Simulation summary

trigonal ordered Ga0.75Al0.25N [No. 156], (0001) plane strained biaxially by +2.4%
functional: DFT-HSE06
calculated band-gap energy: 3.36 eV
experiment: Ga0.75Al0.25N (alloy): optical gap 4.2 eV (film, nanostructure, 10 K, approximate absorption edge, waveguide layer in GaN quantum dot heterostructure, photoluminescence excitation)